Calculated properties

1. pristine (-111) facet of monoclinic-phase ZrO2, etch step SF4(g) → F (on 1 Zr) + SF3 (on 1 O and 2 Zr) (SF4 breaking its S-F bond), 1.33 nm² supercell: RPBE//r²SCAN+rVV10 (remark: not checked against measurements) adsorption energy before reaction (negative if bound) 0.12 eV, reaction energy (from the separated reactants to the product) -1.57 eV
2. (2×2)-O/Ir(111), 0.25 ML in fcc hollow sites, band of the skeletal bend at CH bonded to two C and Ir (mixed with the skeletal bend at Ir bonded to two C and 9 Ir; bend of CH bonded to two C and Ir; the highest in wavenumber of 4 such; 2 modes per cell) at the reacting site after the step RuCp2 → Ru(C5H5)* + C5H5*, 1.0 nm² supercell: rev-vdW-DF2 (remark: such values missed their lab check in r2SCAN+rVV10; the product may have lower forms) harmonic wavenumber (intensity-weighted mean) 760 cm-1
3. amorphous In-Ga oxide (In:Ga = 1:1), O atom (neighbours In at 2.15 Å (which has 5 O), In at 2.15 Å (6 O), In at 2.15 Å (5 O)), defect-free, quenched sample 6: LAK ΔSCF on r²SCAN geometries (remark: not checked against measurements; a learned potential made the glass) core-level O 1s binding-energy shift (relative to its element's mean in the defect-free film) -0.34 eV
4. amorphous InGaZnO4 with 6.9 OH/nm², band of the rock of CH3 bonded to C (mixed with the rock of CH2 bonded to C and N; the higher in wavenumber of 2 such; one mode per cell) at the reacting site before the step O-H* + O-SiH2(NEt2)* → (O)2SiH2* + HNEt2 (earlier: SiH2(NEt2)2 binds at O-H and loses NEt2 as HNEt2), 1.2 nm² supercell: rev-vdW-DF2 (remark: such values missed their lab check in r2SCAN+rVV10; one small patch, and a learned potential made the glass) harmonic wavenumber 1096 cm-1
5. zinc-blende Si0.5Ge0.5 [F-43m], copper replacing silicon (Cu_Si), alloy with ordered site occupancy, spin-only moment 1 μ_B at charge state 0, 0 μ_B at charge state -1: DD-r²SCAN (remark: the spin is unsure; a lower electronic state was found; from an extrapolated curve; such barriers missed their lab check, and real ones can be far lower) classical capture barrier from the configuration-coordinate curves (electron capture at charge 0) 0.80 eV
6. amorphous In-Ga-Zn oxide (In:Ga:Zn = 10:1:1), H atom (neighbours In at 1.76 Å (which has 4 O), In at 2.23 Å (5 O); nearest O at 2.58 and 2.93 Å) at an O vacancy holding one H (charge +1; as H on metal; the missing O was bonded to 2 In and 1 Ga; nearest metals In at 1.8 Å, In at 2.2 Å, Ga at 2.8 Å, In at 3.2 Å and In at 3.6 Å): r²SCAN (remark: such values missed their lab check, which had only other elements; a learned potential made the glass) quadrupole coupling C_Q of ²H 0.056 MHz, field-gradient asymmetry η 0.18
7. Si3N4 on polar-face GaN, N atom (bonded to 4 Si at 1.85 to 2.07 Å; 3.2 Å from the defect's centre; 5.5 Å into the amorphous Si3N4 from the interface at the N face (000-1) of GaN) at an N vacancy (charge +3; 3.7 Å into the amorphous Si3N4 from the interface at the Ga face (0001) of GaN) in a stack: HSE06 ΔSCF (remark: atoms' shifts narrowly missed their lab check; one small model of the interface; includes a wider rearrangement of the stack; a bond of the stack has broken; a lower structure may be missing; includes this model's interface dipole) core-level N 1s binding-energy shift (relative to the mean line inside the GaN without the defect) 2.37 eV
8. HfB2 [P6/mmm], Ag migration by the interstitial mechanism: RPBE on r²SCAN geometries (remark: not checked against measurements) energy of the true interstitial above the lowest form, where it takes a host atom's site 3.81 eV
9. restructured C54 TiSi2(001) with 3.8 I nm⁻² adsorbed on the initially bare surface, surface unit cell of 1.57 nm²: r²SCAN+rVV10 (remark: a rebuilt layer, which a real surface needn't reach; from a provisional projection; r2SCAN+rVV10's magnetism here may be an artefact) mean I-Ti ICOHP (added I bonded to 1 Ti) -3.45 eV, mean I-Ti bond order ICOBI (added I bonded to 1 Ti) 0.83
10. corundum (Al2O3), hydrogen in an interstitial position neighboring zinc replacing aluminum (H_i–Zn_Al), charge -1, spin 1/2, about C3 symmetry, nucleus: Al with 6 O at 1.85 to 1.98 Å, 3.68 Å from the atom with the most spin, mean of 3 alike: PBEsol on HSE06 geometries (remark: this charge is never the stable one) quadrupole coupling eQVzz/h of ²⁷Al 1.96 MHz, net spin on the atom (in its Voronoi cell) 0.003 electrons
11. amorphous In-Ga-Zn oxide (In:Ga:Zn = 3:1:1), O atom (bonded to 3 In and 1 Zn; 3.09 Å from the defect) at an O vacancy holding one H (charge +1; as H on metal; the missing O was bonded to 3 In and 1 Zn; nearest metals In at 2.1 Å, In at 2.2 Å, Zn at 2.6 Å, In at 2.7 Å and Zn at 2.9 Å): r²SCAN (remark: such values missed their lab check; a learned potential made the glass) quadrupole coupling C_Q of ¹⁷O 1.47 MHz, field-gradient asymmetry η 0.81
12. amorphous 2:1:2 indium-gallium-zinc oxide, O atom (bonded to 3 In; 3.07 Å from the defect) at an O vacancy holding one H (charge +1; as H on metal; the missing O was bonded to 1 Ga and 3 Zn; nearest metals Zn at 2.0 Å, Zn at 2.2 Å, Ga at 2.3 Å, Zn at 2.7 Å and Zn at 3.3 Å): LAK on r²SCAN geometries (remark: such values missed their lab check; a learned potential made the glass) quadrupole coupling C_Q of ¹⁷O 2.45 MHz